When orthorhombic CTe2 (Cmce, orthorhombic) is calculated with r2SCAN+D3(BJ), the volume per atom is 34 A^3/atom.